amorphous GaZnO_x (Ga/Zn = 5/1), O atom (bonded to 3 Ga and 1 Zn; 2.40 Å from the defect) at an O vacancy (charge +2; the missing O was bonded to 2 Ga and 1 Zn; nearest metals Ga at 2.0 Å, Ga at 2.1 Å, Zn at 2.5 Å, Ga at 3.6 Å and Zn at 3.7 Å)
functional: r²SCAN
remark: such values missed their lab check; a learned potential made the glass
¹⁷O quadrupolar coupling constant C_Q: -1.67 MHz
ηQ: 0.29